DFT results

1. clean Si(100)-p(2×2) with buckled dimers, band of the Hf-N stretch of N bonded to two C and Hf (mixed with the rock of CH3 bonded to N; symmetric N-C stretch of CH3 bonded to N; the higher in wavenumber of 2 such; one mode per cell) at the reacting site after the step HfCp(NMe2)3 → Hf(C5H5)(NMe2)2* + NMe2*, 1.2 nm² supercell: rev-vdW-DF2 (remark: the product may have lower forms) bond length averaged over the stretching bonds 2.032 Å
2. low-cristobalite SiO2(101) (single-silanol coverage: 4.9 nm⁻²), band of the antisymmetric Si-O stretch of O bonded to two Si (one mode per cell) at the reacting site after the step O-H* + SiH3(NiPr2) → O-SiH3* + HNiPr2, 1.6 nm² supercell: PBEsol (remark: another conformer than in r2SCAN+rVV10; the product may have lower forms) bond length averaged over the stretching bonds 1.625 Å
3. Ru(0001) with a (2×2) O adlayer at quarter-monolayer coverage in hcp hollows, band of the Ru-O stretch of O bonded to three Ru and Ti (the higher in wavenumber of 2 such; one mode per cell) at the reacting site after the step Ti(NMe2)4 → Ti(NMe2)3* + NMe2*, 1.0 nm² supercell: rev-vdW-DF2 (remark: the product may have lower forms) bond length averaged over the stretching bonds 2.047 Å
4. amorphous HfO2 with a surface OH density of 6.7 nm⁻², band of the symmetric Si-C stretch of CH3 bonded to Si (one mode per cell) at the reacting site after the step O-H* + SiMe3(NMe2) → O-SiMe3* + HNMe2, 1.2 nm² supercell: r²SCAN+rVV10 (remark: one small patch, and a learned potential made the glass; the product may have lower forms) bond length averaged over the stretching bonds 1.875 Å, Cartesian force constant of the bonded pair projected onto the bond axis 14.3 eV/Å²
5. clean Mo(110) surface, band of the Ti-Cl stretch of Cl bonded to Mo and Ti (one mode per cell) at the reacting site after the step TiCl3* → TiCl2* + Cl* (earlier: TiCl4 dissociates at its bond to Cl), 1.1 nm² supercell: rev-vdW-DF2 (remark: the product may have lower forms) bond length averaged over the stretching bonds 2.325 Å
6. bare W(110), band of the W-O stretch of O bonded to Mo and three W (mixed with the Mo-O stretch of O bonded to Mo and three W; the highest in wavenumber of 3 such; one mode per cell) at the reacting site after the step MoO2Cl* → MoO2* + Cl* (earlier: MoO2Cl2 dissociates at its bond to Cl), 1.1 nm² cell: rev-vdW-DF2 (remark: other bonds also changed, which the equation doesn't show; the product may have lower forms) bond length averaged over the stretching bonds 2.127 Å
7. (0001)-oriented α-Al2O3 with a hydroxylated surface (15.3 bridging OH sites/nm²), band of the symmetric Mo-Cl stretch of Cl bonded to Mo (mixed with the motion of the slab's own bonds; skeletal bend at Mo bonded to three Cl and two O; one mode per cell) at the reacting site after the step O-MoCl4* + H2O → O-MoCl3(OH)* + HCl (earlier: MoCl5 binds at O-H and loses Cl as HCl), 1.4 nm² supercell: PBEsol (remark: the product may have lower forms) bond length averaged over the stretching bonds 2.325 Å
8. amorphous InGaZnO4 with a surface OH density of 6.9 nm⁻², band of the C-C stretch of CH3 bonded to C (one mode per cell) at the reacting site before the step O-H* + O-ZnEt* → (O)2Zn* + C2H6 (earlier: ZnEt2 binds at O-H and loses Et as C2H6), 1.2 nm² supercell: PBEsol (remark: one small patch, and a learned potential made the glass) bond length averaged over the stretching bonds 1.527 Å
9. β-Si3N4(0001) with surface densities of 6.0 nm⁻² for NH2 and 6.0 nm⁻² for NH, band of the antisymmetric Si-N stretch of N bonded to Hf and two Si (one mode per cell) at the reacting site after the step N-HfCl2(NH2)* + NH3 → N-HfCl(NH2)2* + HCl (earlier: HfCl4 binds at N-H and loses Cl as HCl, then NH3 replaces the grafted group's Cl with NH2, releasing HCl), 1.5 nm² supercell: rev-vdW-DF2 (remark: the product may have lower forms) bond length averaged over the stretching bonds 1.699 Å
10. AlN(10-10) with OH and H coadsorbed one per site on all first-layer Al and N atoms respectively, band of the antisymmetric Hf-N stretch of N bonded to two C and Hf (mixed with the rock of CH3 bonded to N; skeletal bend at N bonded to two C and Hf; 2 modes per cell) at the reacting site after the step O-H* + Hf(NMe2)4 → O-Hf(NMe2)3* + HNMe2, 0.9 nm² supercell: rev-vdW-DF2 (remark: the product may have lower forms) bond length averaged over the stretching bonds 2.079 Å